Calculated properties

DFT (PBEsol) gives CdScS₂ in #166 a ρ × λ (directional average) of 16.04 10⁻¹⁶ Ω m², a basal-plane ρλ of 24.92 10⁻¹⁶ Ω m², a ρ_0 × λ (∥ c) of 9.366 10⁻¹⁶ Ω m², a ν (Hill average) of 0.276, a longitudinal sound velocity v_l (polycrystalline) of 4.609 km s⁻¹ and a transverse elastic wave velocity in the polycrystal of 2.562 km s⁻¹.